Simulation summary

When SrBiO(AsO4) [P-1] is calculated with r²SCAN, the bulk modulus is 42 GPa. We ran r2SCAN+U+rVV10 on C2H10CrN2O4 [P212121] and found that its electrons per atom (filled shells, N 2p) is 3.9, its band centre from the valence band top (filled shells, N 2p) is -6.35 eV, its electrons per atom (filled shells, H 1s) is 0.5, its band centre from the valence band top (filled shells, H 1s) is -5.50 eV, its electrons per atom (filled shells, Cr 3d) is 3.9 and its band centre from the valence band top (filled shells, Cr 3d) is -3.06 eV. We ran HSE06 on cubic Ba4AsSe3 [Pm-3m, #221] and found that its calculated gap of one spin is 2.31 eV. When the 155Gd Mössbauer spectrum of LiGdCu2F8 [I422] is calculated with r²SCAN, the isomer shift against a source in SmPd3 (Gd) is 0.60 mm/s, the quadrupole coupling (Gd) is 4.05 mm/s, the field gradient Vzz (Gd) is 9.19 ×10²¹ V/m² and the field gradient's asymmetry (Gd) is 0.00. When Cs2NaAs [P63/mmc] is calculated with r2SCAN+rVV10, the volume is 39.0 Å³/atom. We ran r²SCAN on hexagonal Sc2Ir12Si7 [P-6, #174] and found that its states at the Fermi level is 0.26 per eV per atom. We ran r²SCAN on trigonal BaCe(AsO4)2 [P-3, #147] and found that its distance to the next valence band is 0.00 eV. When K3Na3CdBr8 [R-3m] is calculated with r2SCAN+rVV10, the electron mass (in the ab plane) is 0.46 m_e and the electron mass (along c) is 0.52 m_e. When ZrAuZnSn [Pmmm] is calculated with r²SCAN, the elastic constant (C44) is 58.0 GPa, the elastic constant (C55) is 54.3 GPa and the elastic constant (C66) is 65.4 GPa. When monoclinic Sr3CaPd2 [C2/m, #12] is calculated with r2SCAN+rVV10, the mean Bader basin volume (Sr) is 34.0 Å³, the mean Bader basin volume (Ca) is 27.4 Å³ and the mean Bader basin volume (Pd) is 40.2 Å³. When tetragonal LiInSnSe4 [I-4, #82] is calculated with r2SCAN+rVV10, the energy above hull is 30 meV/atom, the cohesive energy is 3.40 eV/atom, the density is 4.75 g/cm³ and the formation energy with spin-orbit coupling is -0.746 eV/atom. When Ca3NbN3 [Cmcm] is calculated with r²SCAN, the hole mass (along c) is 0.21 m_e and the hole mass (along b) is 26 m_e. When Na3CuF7 [Cm] is calculated with HSE06, the calculated least direct gap is 1.73 eV. When orthorhombic LiSr3As2H [Pnma, #62] is calculated with r²SCAN, the quadrupole coupling size (H) is 0.0017 MHz and the highest NQR line (H) is 0.0013 MHz. We ran r2SCAN+rVV10 on monoclinic C7H14AgF3O3S4Si [P21, #4] and found that its elastic constant (C11) is 19.7 GPa, its elastic constant (C12) is 8.5 GPa, its elastic constant (C13) is 6.1 GPa, its elastic constant (C22) is 21.5 GPa, its elastic constant (C23) is 9.6 GPa and its elastic constant (C33) is 14.8 GPa. When Cu2MgSnSe4 [I-42m] is calculated with r²SCAN, the elastic constant (C11) is 76.7 GPa, the elastic constant (C12) is 52.2 GPa, the elastic constant (C13) is 49.8 GPa, the elastic constant (C33) is 77.8 GPa, the elastic constant (C44) is 30.4 GPa and the elastic constant (C66) is 33.7 GPa.